Compound & Method & Remark & Result \\
\hline
Nb3Te on Ge(111) & DFT-r2SCAN & - & interface energy 0.53 J/m² \\
MgTe₂(100) [Pa3̄]/Ga₃PO₇(112̄0) [R3m] heterostructure & r2SCAN+rVV10 with HSE06 band edges & - & valence offset (film less substrate) 3.75 eV; conduction offset (film less substrate) 0.03 eV \\
F-43m CdTe(110) on P21/c NdPO4(001) & r2SCAN+rVV10 with HSE06 band edges & 4f levels left out & valence offset (film less substrate) 3.45 eV; conduction offset (film less substrate) -2.78 eV \\
CdSe0.25Te0.75/InSb on InSb(110) & HSE06 + SOC & this method failed a lab check: barrier for electrons & electron barrier from the first layer into the second -0.179 eV \\
ErSi on ZnSe(001) & DFT-r2SCAN & - & interface energy -1.10 J/m² \\
La₂Si₂O₇(001) [P2₁/c]/GeS(100) [Pnma] & r2SCAN+rVV10 & - & work of separation 0.49 J/m²; shortest distance across 1.94 Å; interface dipole 0.39 eV \\
ML WSe₂/Sc(101̄0) & r2SCAN+rVV10 & the sheet didn't stay whole & unrelaxed work of separation 2.347 J/m²; spacing 2.009 Å; work function of the contact 3.682 eV; change of vacuum level on adding the sheet 0.624 eV \\
TaN(101̄0) [P6̄m2]/ZnSnSb₂(100) [I4̄2d] & r2SCAN+rVV10 with HSE06 band edges & this method failed a lab check: a barrier's change between two metals on one substrate & electron barrier 0.47 eV; hole barrier -0.11 eV \\